First-principles data

Q: What does PBEsol on r2SCAN+rVV10 geometries give for a free-standing (-111) film of 6 cation layers cut from monoclinic (P21/c) HfO2 (bare, doped with 1 Al for Hf and 1 F for O per 44 Å² cell, dopants in the outermost cation layer) (remark: not checked against measurements)?
A: The solution energy (taking up corundum and HF and giving off monoclinic HfO2 and H2O) is -0.475 eV per Al and the change on doping in the vacuum-level step (face near the dopants minus far face) is -0.07 eV.